{"formula": "InPd2Sb (100) surface", "sg": "#14", "case": "t_film = 7.9 Å", "xc": "r²SCAN", "remark": "doubtful", "N(E) within ~0.2 eV of EF [states/eV per atom]": 0.436}
{"formula": "ZrTe2", "sg": "P63mc", "xc": "r2SCAN+rVV10", "N(E) within ~0.2 eV of EF [states/eV per atom]": 0.260}